DFT results

Na + Os system (two neutral atoms in free space), lowest electronic state identified | scalar-relativistic r2SCAN | splitting between the two lowest-energy electron configurations found (R = 0.8 Å) 0.06 eV | splitting between the two lowest-energy electron configurations found (R = 0.9 Å) 0.14 eV | splitting between the two lowest-energy electron configurations found (R = 1 Å) 0.08 eV | splitting between the two lowest-energy electron configurations found (R = 1.2 Å) 0.33 eV | splitting between the two lowest-energy electron configurations found (R = 1.3 Å) 0.44 eV | splitting between the two lowest-energy electron configurations found (R = 1.5 Å) 0.87 eV
isolated neutral Tl–Tl atom pair, lowest electronic state identified | scalar-relativistic r2SCAN | splitting between the two lowest-energy electron configurations found (R = 0.6 Å) 0.83 eV | splitting between the two lowest-energy electron configurations found (R = 1.2 Å) 0.56 eV | splitting between the two lowest-energy electron configurations found (R = 1.3 Å) 0.38 eV | splitting between the two lowest-energy electron configurations found (R = 1.4 Å) 0.86 eV | splitting between the two lowest-energy electron configurations found (R = 1.8 Å) 0.92 eV | splitting between the two lowest-energy electron configurations found (R = 2 Å) 0.85 eV